## β-K2SO4-type barium orthosilicate, Ca(Ba) (7-fold site), site fraction 1/8
GGA-PBEsol results
substitution energy E_sub: 0.01 eV

## cubic Hf-Ta-Fe compound HfTaFe4 (space group F-43m)
PBEsol+DMFT results
highest long-lived on-site d-electron moment in the paramagnetic (PM) phase: 0.872 μ_B
max. instantaneous d moment: 2.003 μ_B

## tetragonal ordered Ta0.8Nb0.2W (space group P4/mmm), (101) surface plane, 9.4 Å thin film
r²SCAN results
density of states N(E) averaged over approximately E_F ± 0.2 eV: 0.770 states/eV per atom

## rhombohedral AsP3 (space group R3m), Si(As), site fraction 1/16
DFT-LDA results
remark: doubtful: it includes the strain energy of another functional's geometry
substitution energy E_sub: -0.23 eV

## trigonal molybdenum chromium carbide (MoCrC) (space group P3m1), neutral Cr(i), 27-atom supercell
r2SCAN+rVV10 results
density of states N(E) averaged over approximately E_F ± 0.4 eV: 0.715 states/eV per atom

## trigonal Nb3TiC2Sn2 (space group P3m1)
GGA-PBEsol results
density of states N(E) averaged over approximately E_F ± 0.4 eV: 0.529 states/eV per atom

## tetragonal Mg-Ag-In compound Mg9AgIn2 (space group P4/mmm), neutral Ag(In), vs. pure elements, 48 atoms/cell
r²SCAN results
formation energy: 0.21 eV

## tetragonal Mg-Ag-In compound Mg4AgIn5 (space group P4/mmm), (110) surface plane, 9.1 Å thin film
GGA-PBEsol results
workfunction: 4.05 eV

## hexagonal KSe (dipotassium diselenide) (space group P-62m), neutral K(i), 36-atom supercell
r2SCAN+D3(BJ)-ATM results
remark: doubtful: the moment doesn't fit the electron count, so bands are partly filled on this k-mesh
net spin magnetization integrated over the cell: 0.765 μ_B
largest single-site spin moment (m_max): 0.043 μ_B

## Mg6RhIn2 (space group P31m)
HSE results
remark: doubtful
density of states N(E) averaged over approximately E_F ± 0.4 eV: 0.322 states/eV per atom

## tetragonal Cu2ZnSnSe4 (CZTSe) (space group I-42m), vanadium at the Cu position, site fraction 1/8
r²SCAN results
a-axis length: 5.750 Å
lattice parameter c: 11.42 Å
average distance from the impurity site to the 4 nearest atoms: 2.478 Å
change in cell volume per atom: 2.096 %

## monoclinic lithium thallium mercury telluride (LiTlHgTe2) (space group C2/m)
PET-OMAD-S (machine-learned potential) results
average volume per atom: 29.6 Å^3/atom